Simulation summary

r2SCAN+D4 run on In3GaSb4 (space group R3m) finished: average DOS within approximately ±0.2 eV of the Fermi level = 0.028 states/eV per atom
PW91 run on intermetallic Ni₂GaBi (space group Pmn2₁, No. 31) finished: average DOS within approximately ±0.2 eV of the Fermi level = 0.612 states/eV per atom
DFT (LDA) run on hcp In (space group P6₃/mmc, No. 194) finished: average DOS within approximately ±0.2 eV of the Fermi level = 0.471 states/eV per atom
RPBE run on thallium chromium manganese chloride (Tl₂CrMnCl₆) (space group P4/mmm, No. 123), -3% uniaxial strain along [100] finished: average DOS within approximately ±0.2 eV of the Fermi level = 0.097 states/eV per atom, degree of spin polarisation around EF = 97.51 %, largest on-site spin moment = 4.439 Bohr magnetons
revPBE run on TiVGe₂Si₂ (space group C2, No. 5), on the lattice of TiTaGe2Si2 finished: average DOS within approximately ±0.2 eV of the Fermi level = 0.391 states/eV per atom
DFT-PBE run on lanthanum boride (LaB₆) (space group Pm3̄m, No. 221) finished: average DOS within approximately ±0.2 eV of the Fermi level = 0.134 states/eV per atom
RPBE run on Bi2Ga4Se6Te3, sheet finished: average DOS within approximately ±0.2 eV of the Fermi level = 0.206 states/eV per atom
DFT-PBEsol run on MoTiN (space group Pmn21) finished: average DOS within approximately ±0.2 eV of the Fermi level = 0.528 states/eV per atom